## amorphous SiO2 with 4.1 OH per nm², carrying the product of O-H* + Mo(PhEt)2 → O-Mo(PhEt)(PhEt·H)*, reaction Mo(PhEt)(PhEt·H)* + H2 → MoH(PhEt)(PhEt·H)* + H* (with that H on an atom that held the fragment, and then MoC16H22 leaves to the gas), 1.45 nm² cell, gas at 10 Pa
transition-state theory on HSE06-D3(BJ)//r2SCAN+rVV10 results
remark: not checked against measurements; one patch of a glass that a learned potential made; the precursor's own reaction is doubtful; the slab has a lower form
Arrhenius desorption energy E_des of the gaseous product, T = 250 °C: 1.40 eV
decadic logarithm of the rate constant for release of the gaseous product from the surface in s⁻¹ at 250 °C: 6.4

## clean (100) surface of TiN, reaction C4H10O3P* + H2 → BuPO3H2 + H* at a full inhibitor layer of butylphosphonic acid (bound by BuPO3H2 → PC4H10O3* + ½ H2; 5.6 per nm²), at a gas pressure of 10 Pa, in a 1.78 nm² simulation cell
transition-state theory on optB88-vdW//r2SCAN+rVV10 results
remark: r2SCAN+rVV10 missed its lab check on layers' densities and losses
Arrhenius desorption energy E_des of the gaseous product, T = 250 °C: 1.65 eV
decadic logarithm of the rate constant for release of the gaseous product from the surface in s⁻¹ at 250 °C: 6.7

## Si(110), with one H on each top Si atom, reaction Si-H* + MoCl5 → Si-MoCl4* + HCl, 1.25 nm² cell, gas at 10 Pa
transition-state theory on rev-vdW-DF2//r2SCAN+rVV10 results
remark: not checked against measurements
Arrhenius desorption energy E_des of the gaseous product, T = 250 °C: 0.08 eV
decadic logarithm of the rate constant for release of the gaseous product from the surface in s⁻¹ at 250 °C: 13.0

## amorphous Al₂O₃ surface with 7.2 F atoms per nm², reaction F* + HfCl4 → Cl* + HfFCl3 at a full inhibitor layer of (dimethylamino)trimethylsilane (bound by SiMe3(NMe2) → SiMe3(NMe2)*; 0.9 per nm²), at a gas pressure of 10 Pa, in a 1.11 nm² simulation cell
transition-state theory on HSE06-D3(BJ)//r2SCAN+rVV10 results
remark: not checked against measurements; one patch of a glass that a learned potential made; the slab has a lower form; with estimated vibrations
Arrhenius desorption energy E_des of the gaseous product, T = 250 °C: 1.34 eV
decadic logarithm of the rate constant for release of the gaseous product from the surface in s⁻¹ at 250 °C: 4.8

## 4H-SiC(0001), with one OH on each top Si atom, reaction Mo(PhEt)2 → Mo(PhEt)* + PhEt (Mo(PhEt)2 = bis(ethylbenzene)molybdenum), 0.98 nm² cell, gas at 10 Pa
transition-state theory on optB88-vdW//r2SCAN+rVV10 results
remark: not checked against measurements; on the hexagonally stacked one of this polytype's two terraces; the path was followed in a higher electronic state
Arrhenius desorption energy E_des of the gaseous product, T = 250 °C: 0.77 eV
decadic logarithm of the rate constant for release of the gaseous product from the surface in s⁻¹ at 250 °C: 9.8

## amorphous Si3N4 with 4.3 NH2 and 4.3 NH per nm², carrying the product of N-H* + Ru(dmpd)2 → N-Ru(dmpd)* + Hdmpd, reaction Ru(dmpd)* + H2 → RuH* + Hdmpd, at a gas pressure of 10 Pa, in a 1.16 nm² simulation cell
transition-state theory on HSE06-D3(BJ)//r2SCAN+rVV10 results
remark: not checked against measurements; its edge-sharing tetrahedra may be unusually reactive; one patch of a glass that a learned potential made; the precursor's own reaction is doubtful; the slab has a lower form
Arrhenius desorption energy E_des of the gaseous product, T = 250 °C: 1.84 eV
decadic logarithm of the rate constant for release of the gaseous product from the surface in s⁻¹ at 250 °C: 2.3

## bare Cu(100), reaction [C4H9S]* + HfCl4 → Cl* + [C4H9S]HfCl3 at a full inhibitor layer of butanethiol (bound by BuSH → C4H9S* + ½ H2; 5.9 per nm²), less one molecule per cell,, 1.01 nm² cell, gas at 10 Pa
transition-state theory on optB88-vdW//r2SCAN+rVV10 results
remark: not checked against measurements; the reference layer relaxed to a lower form; with estimated vibrations
Arrhenius desorption energy E_des of the gaseous product, T = 250 °C: 0.95 eV
decadic logarithm of the rate constant for release of the gaseous product from the surface in s⁻¹ at 250 °C: 10.0

## chlorinated monoclinic HfO2(-111), with 2.3 terminal Cl and 6.9 bridging Cl per nm², reaction Cl* + HfCp(NMe2)3 → NMe2* + Hf(C5H5)Cl(NMe2)2 (HfCp(NMe2)3 = (cyclopentadienyl)tris(dimethylamido)hafnium), 1.31 nm² cell, gas at 10 Pa
transition-state theory on optB88-vdW//r2SCAN+rVV10 results
remark: not checked against measurements; includes the strain of a crowded layer
Arrhenius desorption energy E_des of the gaseous product, T = 250 °C: 0.80 eV
decadic logarithm of the rate constant for release of the gaseous product from the surface in s⁻¹ at 250 °C: 10.3

## bare W(110) slab, reaction C8H10N* + H2O → PhNMe2 + OH* at a full inhibitor layer of N,N-dimethylaniline (bound by PhNMe2 → C8H10N* + ½ H2; 2.0 per nm²), at a gas pressure of 10 Pa, in a 1.48 nm² simulation cell
transition-state theory on optB88-vdW//r2SCAN+rVV10 results
remark: r2SCAN+rVV10 missed its lab check on layers' densities and losses
Arrhenius desorption energy E_des of the gaseous product, T = 250 °C: 1.34 eV
decadic logarithm of the rate constant for release of the gaseous product from the surface in s⁻¹ at 250 °C: 7.9

## hydroxylated monoclinic ZrO2(-111), with 4.5 bridging OH per nm², reaction Ru(C6H6)(chd) → Ru(C6H6)* + chd (Ru(C6H6)(chd) = (benzene)(1,3-cyclohexadiene)ruthenium), 1.33 nm² cell, gas at 10 Pa
transition-state theory on ωB97M-V//r2SCAN+rVV10 results
remark: not checked against measurements
Arrhenius desorption energy E_des of the gaseous product, T = 250 °C: 0.65 eV
decadic logarithm of the rate constant for release of the gaseous product from the surface in s⁻¹ at 250 °C: 10.3

## amorphous MoO3 with 4.1 OH per nm² (a model of molybdenum's native oxide), carrying the product of Ru(chd)(CO)3 → Ru(chd)(CO)2* + CO, reaction Ru(chd)(CO)2* + H2 → Ru(chd)(CO)2(H2) (which leaves the surface), at a gas pressure of 10 Pa, in a 1.46 nm² simulation cell
transition-state theory on rev-vdW-DF2//r2SCAN+rVV10 results
remark: not checked against measurements; its electronic state is in doubt; one patch of a glass that a learned potential made; the precursor's own reaction is doubtful
Arrhenius desorption energy E_des of the gaseous product, T = 250 °C: 0.70 eV
decadic logarithm of the rate constant for release of the gaseous product from the surface in s⁻¹ at 250 °C: 10.0

## wurtzite-type CoO(0001) surface with a bridging OH coverage of 5.7 nm⁻² (model of the native oxide of Co), reaction O-H* + HfCp2Me2 → O-Hf(C5H5)2Me* + CH4 (HfCp2Me2 = bis(cyclopentadienyl)dimethylhafnium), at a gas pressure of 10 Pa, in a 1.40 nm² simulation cell
transition-state theory on r2SCAN+rVV10 results
remark: not checked against measurements
Arrhenius desorption energy E_des of the gaseous product, T = 250 °C: 0.28 eV
log10 of the attempt frequency for desorption of the volatile product in s⁻¹ at 250 °C: 14.3
decadic logarithm of the rate constant for release of the gaseous product from the surface in s⁻¹ at 250 °C: 11.7

## native oxide of tungsten, modeled as amorphous WO₃ with 4.1 OH per nm², reaction O-H* + Mo(NMe2)4 → O-Mo(NMe2)3* + HNMe2 (Mo(NMe2)4 = tetrakis(dimethylamido)molybdenum), at a gas pressure of 10 Pa, in a 1.46 nm² simulation cell
transition-state theory on HSE06-D3(BJ)//r2SCAN+rVV10 results
remark: not checked against measurements; its electronic state is in doubt; one patch of a glass that a learned potential made
Arrhenius desorption energy E_des of the gaseous product, T = 250 °C: 0.72 eV
decadic logarithm of the rate constant for release of the gaseous product from the surface in s⁻¹ at 250 °C: 11.6

## amorphous Ta₂O₅ with 4.7 OH per square nanometre, following O-H* + MoOF₄ → O-MoOF₃* + HF, reaction MoOF3* + H2 → MoHOF2* + HF, at a gas pressure of 10 Pa, in a 1.27 nm² simulation cell
transition-state theory on optB88-vdW//r2SCAN+rVV10 results
remark: not checked against measurements; one patch of a glass that a learned potential made; the precursor's own reaction is doubtful; the slab has a lower form; with estimated vibrations
Arrhenius desorption energy E_des of the gaseous product, T = 250 °C: 0.34 eV
decadic logarithm of the rate constant for release of the gaseous product from the surface in s⁻¹ at 250 °C: 12.7